Simulation summary

## scandium selenide (Sc3Se), (001)-oriented film, t ≈ 8 Å, outermost Sc atoms replaced with Al
DFT-HSE06 results
density of states within about 0.2 eV of the Fermi energy: 0.498 states/eV per atom

## intermetallic Pd3Ag8 (C2/m), (100) surface, d_slab = 8.6 Å
DFT-r2SCAN results
density of states within about 0.2 eV of the Fermi energy: 0.248 states/eV per atom

## barium ruthenium platinum oxide (BaRuPtO6) (P312)
DFT-PBEsol results
density of states within about 0.2 eV of the Fermi energy: 0.441 states/eV per atom
spin polarisation of the electronic states near the Fermi level: 78.83 %
VRH shear modulus G: 32.81 GPa
Hill Young's modulus EH: 88.34 GPa
stiffness matrix element C11: 188.3 GPa
stiffness matrix element C12: 115.4 GPa

## intermetallic Sc2PtSn (P21/m)
DFT-PBEsol results
density of states within about 0.2 eV of the Fermi energy: 0.341 states/eV per atom
VRH shear modulus G: 45.50 GPa
Hill Young's modulus EH: 119.1 GPa
polycrystalline Poisson's ratio ν (Hill average): 0.309
vL (polycrystal): 4.455 km/s
transverse sound velocity vt of the polycrystalline aggregate: 2.343 km/s

## TiMo2Al2 (P4/mbm), (100) surface, 10.1 Å film
r2SCAN+SOC results
density of states within about 0.2 eV of the Fermi energy: 0.636 states/eV per atom

## intermetallic Fe4Pt (I4/m), (110) surface, d_slab = 13.8 Å
HISS results
density of states within about 0.2 eV of the Fermi energy: 0.267 states/eV per atom
spin polarisation of the electronic states near the Fermi level: -11.07 %
maximum atom-resolved spin moment: 3.418 μ_B

## YAu2Ga2 (P4/nmm)
MS1 results
density of states within about 0.2 eV of the Fermi energy: 0.438 states/eV per atom

## intermetallic BaPdInGa (R3m), (11-20) surface, d_slab = 4.5 Å
optB88-vdW results
remark: doubtful
density of states within about 0.2 eV of the Fermi energy: 0.477 states/eV per atom

## Mg4LaIr2 (P42/mnm), (100) surface, 12.6 Å film
DFT-HSE06 results
density of states within about 0.2 eV of the Fermi energy: 0.340 states/eV per atom

## intermetallic Ag2CuIn4 (C2/m), (001) surface, d_slab = 10.8 Å
r2SCAN+rVV10+SOC results
remark: doubtful
density of states within about 0.2 eV of the Fermi energy: 0.406 states/eV per atom

## hafnium iron germanide (HfFeGe) (P4/nmm), (001) surface, d_slab = 18.7 Å
N12 results
density of states within about 0.2 eV of the Fermi energy: 0.456 states/eV per atom

## ruthenium iron silicide (RuFeSi) (Cmcm), (100) surface, d_slab = 5.7 Å
DFT-HSE06 results
density of states within about 0.2 eV of the Fermi energy: 0.328 states/eV per atom
spin polarisation of the electronic states near the Fermi level: 33.48 %
maximum atom-resolved spin moment: 3.303 μ_B